crystal, symmetry, system, theory, shortest N-Ru distance [Å]
Ru, P63/mmc, "Ti_Ru-N_i pair, 96-site supercell, 1.98 Å apart, sharing 4 host neighbours, N beside 5 Ru", DFT (r2SCAN), 2.00